First-principles data

Q: What does PET-MAD-S 1.6 (machine-learned potential) give for SnK4S4 in P-43m, cubic (+1.5% biaxial strain in the (001) plane)?
A: The energy relative to the unstrained cell is 1.870 meV/atom and the mean in-plane stress, positive in tension is 0.625 GPa.

Q: What does DFT (PBE) give for Fe3Li2TeO8 in P63mc, hexagonal?
A: The lattice constant a is 5.955 Å, the lattice constant c is 9.884 Å, the density is 4.780 g/cm³, the mean distance to the nearest neighbour is 1.965 Å, the shortest distance from O to its first shell of neighbours is 1.842 Å and the longest distance from O to its first shell of neighbours is 2.125 Å.

Task: estimate the DFT (PBE) result for Nb5V2C3N4 in Imm2.
Answer: density of states within about 0.4 eV of the Fermi level 0.541 states/eV per atom

Q: What does r2SCAN meta-GGA give for Cu3ScSe3 in R-3, rhombohedral?
A: The electron effective mass is 1.04 electron masses.

Q: What does DFT (PBEsol) give for CdPb6Se7 in R-3m, rhombohedral?
A: The formation energy is -0.53 eV per atom.

Q: What does SevenNet-0 (machine-learned potential) give for HgPd5 in P3m1, trigonal (+1% biaxial strain in the (11-20) plane)?
A: The energy relative to the unstrained cell is 1.404 meV/atom and the mean in-plane stress, positive in tension is 1.380 GPa.

Task: estimate the revPBE result for ZrTi4N5 in I4/m.
Answer: calculated band gap 0.00 eV

Task: estimate the r2SCAN meta-GGA result for Mg2GeSnO6 in Cc, monoclinic.
Answer: volume 12.7 Å³ per atom

Task: estimate the r2SCAN+rVV10 result for Ge2BiSb3Se8 in Pm.
Answer: formation energy -0.08 eV per atom

Q: What does DFT (PBE) give for Nb6CoZn6 in R-3m?
A: The lattice constant a is 5.067 Å and the lattice constant c is 27.34 Å.

Task: estimate the DFT (PBEsol) result for ordered HgS0.6Se0.4 in R3m, rhombohedral.
Answer: formation energy -0.20 eV per atom

Task: estimate the LAK result for Pt5PdGeSi5 in Pmm2, orthorhombic (remark: doubtful: it includes the strain energy of another functional's geometry).
Answer: formation energy -0.45 eV per atom